Calculated properties

[HSE06] orthorhombic ordered Al0.6Ga0.4As (space group Imm2, orthorhombic): lowest optical phonon at the zone centre (negative if imaginary) = 68.27 cm⁻¹
[PET-OMat-S (machine-learned potential)] rhombohedral MgCd2WO6 (space group R3, rhombohedral), using the MgZn2WO6 cell parameters: lowest optical phonon at the zone centre (negative if imaginary) = 39.75 cm⁻¹
[LDA] orthorhombic tin monoxide (space group Pmn21, orthorhombic), sheared by +1.5% between the [100] and [010] axes: lowest optical phonon at the zone centre (negative if imaginary) = 100.1 cm⁻¹
[r²SCAN] trigonal CaMg7O8 (space group P3m1, trigonal): lowest optical phonon at the zone centre (negative if imaginary) = 130.2 cm⁻¹, mean electronic relative permittivity = 2.892, long-wavelength refractive index (mean over directions) = 1.701, birefringence (extraordinary less ordinary index) = 0.016
[r²SCAN+D3(BJ)-ATM] brookite titanium dioxide (space group Pbca, orthorhombic), ε_[001] = +0.8%, uniaxial: lowest optical phonon at the zone centre (negative if imaginary) = 124.6 cm⁻¹, mean electronic relative permittivity = 6.353, long-wavelength refractive index (mean over directions) = 2.521; vs experimental value: unstrained TiO2 (brookite, Pbca): refractive index = 2.583 (single crystal, lower of two listed indices); unstrained TiO2 (rutile, P42/mnm): electronic permittivity = 7.37 (weighted mean over directions)
[MACE-MPA-0 (machine-learned potential)] tetragonal ZrPdAg (space group P4/nmm, tetragonal): lowest optical phonon at the zone centre (negative if imaginary) = 69.79 cm⁻¹
[PBEsol] orthorhombic TiPt5 (space group Cmmm, orthorhombic): lowest optical phonon at the zone centre (negative if imaginary) = 96.81 cm⁻¹
[PBEsol] tetragonal SrHfPt2 (space group P4/mmm, tetragonal): lowest optical phonon at the zone centre (negative if imaginary) = 74.54 cm⁻¹
[PBEsol+U] rhombohedral strontium uranate: lowest optical phonon at the zone centre (negative if imaginary) = 128.6 cm⁻¹, mean electronic relative permittivity = 5.420, long-wavelength refractive index (mean over directions) = 2.328, birefringence (extraordinary less ordinary index) = -0.211
[PET-OMat-S (machine-learned potential)] hexagonal Ti6NiAs2 (space group P-62m, hexagonal): lowest optical phonon at the zone centre (negative if imaginary) = 138.8 cm⁻¹
[PET-OMAD-S (machine-learned potential)] tetragonal VNb2 (space group I4/mmm, tetragonal): lowest optical phonon at the zone centre (negative if imaginary) = 155.3 cm⁻¹
[PET-OMAD-S (machine-learned potential)] orthorhombic MgCuAl (space group Imma, orthorhombic), external pressure of 20 GPa: lowest optical phonon at the zone centre (negative if imaginary) = 112.2 cm⁻¹
[PET-MAD-S 1.6 (machine-learned potential)] SrPb3Se4 (space group Cmmm): lowest optical phonon at the zone centre (negative if imaginary) = 34.97 cm⁻¹
[HSE06+D3(BJ)] rhombohedral ZrSn2Se6 (space group R-3, rhombohedral): lowest optical phonon at the zone centre (negative if imaginary) = 14.63 cm⁻¹
[r²SCAN] monoclinic BaSrAu4Ag2Zn4 (space group C2/m, monoclinic), external pressure of 1.5 GPa: lowest optical phonon at the zone centre (negative if imaginary) = 41.84 cm⁻¹
[PET-MAD-S 1.6 (machine-learned potential)] tetragonal Cs5AgCl4 (space group I4/mmm, tetragonal), ε_[001] = +0.8%, uniaxial: lowest optical phonon at the zone centre (negative if imaginary) = 17.21 cm⁻¹
[SevenNet-l3i5 (machine-learned potential)] monoclinic Cu2Ga2Se3Te (space group C2, monoclinic), sheared by +1.2% between the [100] and [010] axes: lowest optical phonon at the zone centre (negative if imaginary) = 58.28 cm⁻¹
[MACE-MPA-0 (machine-learned potential)] tetragonal CaMg2Pt2 (space group I4/mmm, tetragonal): lowest optical phonon at the zone centre (negative if imaginary) = 77.55 cm⁻¹
[r²SCAN] SrPdF6 (space group Fm-3m), +3% biaxial strain in the (001) plane, other dimensions held: lowest optical phonon at the zone centre (negative if imaginary) = 32.79 cm⁻¹, mean electronic relative permittivity = 2.111, long-wavelength refractive index (mean over directions) = 1.453, birefringence (extraordinary less ordinary index) = 0.003
[PET-OMat-S (machine-learned potential)] rhombohedral Y2ZnFe3 (space group R-3m, rhombohedral): lowest optical phonon at the zone centre (negative if imaginary) = 112.2 cm⁻¹
[vdW-DF3-opt1] L12 titanium trialuminide, uniaxial [110] strain of +1%, laterally clamped: lowest optical phonon at the zone centre (negative if imaginary) = 249.6 cm⁻¹
[MACE-MPA-0 (machine-learned potential)] rhombohedral ZrTi3Mo6Cr2 (space group R3m, rhombohedral), using the Hf3ZrMo6Cr2 cell parameters: lowest optical phonon at the zone centre (negative if imaginary) = 80.39 cm⁻¹
[PBEsol] chalcopyrite copper gallium sulfide, uniaxial [110] strain of -3%, laterally clamped: lowest optical phonon at the zone centre (negative if imaginary) = 80.95 cm⁻¹
[r²SCAN] Cs2AgAuTe2 (space group P-6m2), +0.5% uniaxial strain along [0001]: lowest optical phonon at the zone centre (negative if imaginary) = 30.39 cm⁻¹